Sr2AcPaSb4 in #10
functional: r2SCAN+rVV10
number of 5s electrons per antimony atom in filled states: 1.6
DOS-weighted average of E − E_VBM over occupied Sb 5s states: -8.41 eV
number of 5p electrons per antimony atom in filled states: 4.0
DOS-weighted average of E − E_VBM over occupied Sb 5p states: -1.57 eV

KLaS2 in P63/mmc
functional: r2SCAN+rVV10 shifted to the HSE06 gap
long-wavelength refractive index: 2.13
ion-clamped dielectric constant: 4.56
refractive index at a wavelength of 589 nm: 2.24
Δn(λ → ∞): 0.110
birefringence value (Δn) at λ = 589 nm: 0.133
Vd: 15

LiTlAg2Br6 in #146
functional: r2SCAN+rVV10
number of 6s electrons per thallium atom in filled states: 1.2
DOS-weighted average of E − E_VBM over occupied Tl 6s states: -6.45 eV
number of 6p electrons per thallium atom in filled states: 1.4
number of 4d electrons per silver atom in filled states: 9.9
DOS-weighted average of E − E_VBM over occupied Ag 4d states: -2.20 eV
number of 4p electrons per bromine atom in filled states: 5.4

TiMn6Si6 in #191
functional: r2SCAN
principal EFG component Vzz at the Ti site: -0.84 ×10²¹ V/m²
η of the EFG at Ti: 0.00
modulus of the titanium nuclear quadrupole coupling e²Qq/h: 5.00 MHz
highest ν_NQR(Ti): 1.07 MHz
principal EFG component Vzz at the Mn site: -6.75 ×10²¹ V/m²
η of the EFG at Mn: 0.34

RbCe2S6 in #71
functional: r2SCAN+rVV10
magnetization: 0.050 T
DOS spin polarization at EF: 100 %

MgRh4Sn6 in #121
functional: r2SCAN
bare plasma frequency ωpl: 3.00 eV
√⟨v_F²⟩: 5.40 ×10⁵ m/s
product of electrical resistivity ρ and carrier mean free path λ: 33.1 ×10⁻¹⁶ Ω m²
minimum plasma frequency: 2.19 eV
highest plasma frequency ωp in any direction: 3.33 eV
ρλ product along the best axis: 27.7 ×10⁻¹⁶ Ω m²

C16H12CuN8 in #15
functional: r2SCAN+rVV10
C11: 36.9 GPa
C12: 15.1 GPa
C13: 18.3 GPa
C22: 24.0 GPa
C23: 11.1 GPa
C33: 16.4 GPa

TaNb2Si6 in #21
functional: r2SCAN
N(EF) with SOC: 0.33 per eV per atom
atomization energy per atom with SOC: 5.86 eV atom⁻¹

K2PuHfS4 in #10
functional: r2SCAN
shortest Hf–S distance: 2.58 angstrom
shortest Pu–S distance: 2.80 angstrom
shortest K–S distance: 3.08 angstrom

C6H10S in C2/c
functional: r2SCAN+rVV10
calculated electronic band gap: 3.76 eV

MgZrNi2Sb2 in #122
functional: r2SCAN
ΔE(VB1–VB2): 0.13 eV

Ce(IO3)2F2 in #33
functional: r2SCAN
average Bader volume of Ce: 14.5 Å3
average Bader volume of I: 17.5 Å3
average Bader volume of O: 15.0 Å3
average Bader volume of F: 13.9 Å3

CaCo2SiB in #107
functional: r2SCAN
K0: 87 GPa

Ba3Mg2Ga4 in #12
functional: r2SCAN
principal EFG component Vzz at the Mg site: -1.35 ×10²¹ V/m²
η of the EFG at Mg: 0.59
modulus of the magnesium nuclear quadrupole coupling e²Qq/h: 6.51 MHz
highest ν_NQR(Mg): 1.84 MHz

Ba2SrAl2Si2 in #71
functional: r2SCAN
principal EFG component Vzz at the Ba site: -1.97 ×10²¹ V/m²
η of the EFG at Ba: 0.40
modulus of the barium nuclear quadrupole coupling e²Qq/h: 11.2 MHz
highest ν_NQR(Ba): 5.76 MHz
principal EFG component Vzz at the Sr site: -2.56 ×10²¹ V/m²
η of the EFG at Sr: 0.98

BaRhNpS3 in #11
functional: HSE06
calculated electronic band gap: 0.00 eV

Ca3MgNi8 in #160
functional: r2SCAN
bare plasma frequency ωpl: 2.84 eV
√⟨v_F²⟩: 2.47 ×10⁵ m/s
product of electrical resistivity ρ and carrier mean free path λ: 16.8 ×10⁻¹⁶ Ω m²
minimum plasma frequency: 2.57 eV
highest plasma frequency ωp in any direction: 2.97 eV
ρλ product along the best axis: 15.7 ×10⁻¹⁶ Ω m²

LaAg2In2 in #139
functional: r2SCAN
electronic DOS at the Fermi energy: 0.55 per eV per atom

K2Mn2(SO4)3 in P213
functional: HSE06
maximum absolute local magnetic moment on Mn (atomic-sphere integration): 4.32 Bohr magnetons

Nb2Mo in #139
functional: r2SCAN
real part ε1 of the complex permittivity for 633 nm light: -3.0
imaginary part of the relative permittivity at 633 nm: 27

Ag3RhF6 in #12
functional: r2SCAN
C46: -4.1 GPa

Y6SnS5 in #12, Mössbauer signal from 119Sn nuclei
functional: r2SCAN
Sn Mössbauer isomer shift with respect to CaSnO3 or SnO2: 1.90 mm/s
ΔEQ(Sn): -0.07 mm/s

AcZn2PN4 in #121
functional: HSE06
calculated electronic band gap: 2.69 eV

Rb3Pm2SmS6 in #12
functional: HSE06
remark: 4f levels left out
calculated electronic band gap: 3.13 eV